According to PET-MAD-S 1.6+D3(BJ) (machine-learned potential), Al3GaN4 in P3m1, trigonal (uniaxial strain ε = +1.6% along [0001]) has an E(ε) − E(0) of 2.789 meV atom⁻¹ and an applied uniaxial stress (σ > 0 for tension) of 5.384 GPa. At the SevenNet-l3i5 (machine-learned potential) level, NaCl-type HfC (+1.5% strain along [001], no Poisson relaxation) shows an E(ε) − E(0) of 4.141 meV atom⁻¹ and an applied uniaxial stress (σ > 0 for tension) of 6.836 GPa. According to SevenNet-0 (machine-learned potential), Ca7La in P-6m2 (-2% biaxial strain in the (0001) plane) has an E(ε) − E(0) of 3.575 meV atom⁻¹ and an average of the two in-plane principal stresses (tension taken as positive) of -0.704 GPa. According to PET-OMAD-S (machine-learned potential), Zr3HfBa4O12 in Im-3m, cubic (biaxial ε∥ = +1%, (001) plane) has an E(ε) − E(0) of 3.053 meV atom⁻¹ and an average of the two in-plane principal stresses (tension taken as positive) of 3.291 GPa. At the PET-OMAD-S (machine-learned potential) level, NiPdGe2 in P21/m, monoclinic (biaxial ε∥ = +1.5%, (010) plane) shows an E(ε) − E(0) of 1.846 meV atom⁻¹ and an average of the two in-plane principal stresses (tension taken as positive) of 1.342 GPa. According to GFN1-xTB (tight binding), Ni2CoSi6 in Immm, orthorhombic (uniaxial strain ε = +2% along [010]) has an E(ε) − E(0) of 0.551 meV atom⁻¹ and an applied uniaxial stress (σ > 0 for tension) of 0.564 GPa. At the rigid-ion Morse (force field) level, Al3ScO6 in R3, rhombohedral (biaxial ε∥ = -0.5%, (0001) plane) shows an E(ε) − E(0) of 0.772 meV atom⁻¹ and an average of the two in-plane principal stresses (tension taken as positive) of -2.688 GPa. According to EAM (force field), Pt2CoFe in Cmmm, orthorhombic (+1.5% [001]/[010] shear strain) has an E(ε) − E(0) of 0.837 meV atom⁻¹ and a tangential stress of 1.393 GPa. At the PBE+D3(BJ) level, Hg3S2Se in C2, monoclinic (biaxial ε∥ = +1%, (001) plane) shows an E(ε) − E(0) of 0.460 meV atom⁻¹ and an average of the two in-plane principal stresses (tension taken as positive) of 0.327 GPa. According to PET-OMat-S+D3(BJ) (machine-learned potential), InSc2Y2N5 in R3m, rhombohedral (biaxial ε∥ = +0.5%, (0001) plane) has an E(ε) − E(0) of 0.800 meV atom⁻¹ and an average of the two in-plane principal stresses (tension taken as positive) of 1.986 GPa. According to optB88-vdW, W2N in P-31m, trigonal (biaxial ε∥ = -1%, (0001) plane) has an E(ε) − E(0) of 1.702 meV atom⁻¹ and an average of the two in-plane principal stresses (tension taken as positive) of -2.273 GPa. At the PET-OMAD-S (machine-learned potential) level, TiZrHfN3 in Imm2, orthorhombic (uniaxial strain ε = +0.8% along [100]) shows an E(ε) − E(0) of 0.667 meV atom⁻¹ and an applied uniaxial stress (σ > 0 for tension) of 2.436 GPa. At the SevenNet-l3i5 (machine-learned potential) level, zinc-blende CdS in F-43m (+3% biaxial strain in the (111) plane) shows an E(ε) − E(0) of 12.35 meV atom⁻¹ and an average of the two in-plane principal stresses (tension taken as positive) of 2.499 GPa. At the PBE level, Ga-I (biaxial ε∥ = +1%, (100) plane) (remark: doubtful: the k-mesh, or the interpolation on it, may be too coarse) shows an E(ε) − E(0) of 1.328 meV atom⁻¹ and an average of the two in-plane principal stresses (tension taken as positive) of 0.762 GPa. According to SevenNet-l3i5 (machine-learned potential), InNi2Ag3 in P-6m2, hexagonal (biaxial ε∥ = +2%, (0001) plane) has an E(ε) − E(0) of 5.104 meV atom⁻¹ and an average of the two in-plane principal stresses (tension taken as positive) of 2.344 GPa. According to LDA, CdSiN2 in R3m, rhombohedral (biaxial ε∥ = +1%, (0001) plane) has an E(ε) − E(0) of 1.500 meV atom⁻¹ and an average of the two in-plane principal stresses (tension taken as positive) of 2.776 GPa. According to MACE-MPA-0 (machine-learned potential), TaTiZr2Si8 in P2, monoclinic (+2.25% [100]/[010] shear strain) has an E(ε) − E(0) of 1.824 meV atom⁻¹ and a tangential stress of 1.707 GPa. At the PBEsol level, a free-standing 2D crystal of TiZrS2Se2 (uniaxially strained in-plane by +2%, normal to a shortest lattice vector) shows an E(ε) − E(0) of 3.156 meV atom⁻¹ and a uniaxial stress (tension positive) of 1.409 N/m. At the AM05 level, HfZrO4 in P-4m2 (+2.25% shear strain between [110] and [001]) shows an E(ε) − E(0) of 0.484 meV atom⁻¹ and a tangential stress of 0.435 GPa. At the SevenNet-0 (machine-learned potential) level, theta-TaN in P-6m2, hexagonal (biaxial ε∥ = -1.5%, (0001) plane) shows an E(ε) − E(0) of 9.049 meV atom⁻¹ and an average of the two in-plane principal stresses (tension taken as positive) of -9.026 GPa. According to PET-OMat-S (machine-learned potential), a free-standing 2D crystal of Ge2PBr (+2.4% uniaxial strain along the shortest lattice vector, other dimensions fixed) has an E(ε) − E(0) of 2.969 meV atom⁻¹ and a uniaxial stress (tension positive) of 1.746 N/m. According to PBE+D3(BJ), PbSiP2 in P3m1, trigonal (+1.6% equibiaxial strain in (0001), other strain components zero) has an E(ε) − E(0) of 5.052 meV atom⁻¹ and an average of the two in-plane principal stresses (tension taken as positive) of 1.971 GPa. At the r²SCAN level, AlInPAs in R3m, rhombohedral (biaxial ε∥ = +3%, (0001) plane) shows an E(ε) − E(0) of 19.53 meV atom⁻¹ and an average of the two in-plane principal stresses (tension taken as positive) of 4.109 GPa. At the PBEsol level, Ni3Co2Si10 in Immm, orthorhombic (+2.4% strain along [010], no Poisson relaxation) (remark: doubtful) shows an E(ε) − E(0) of 5.569 meV atom⁻¹.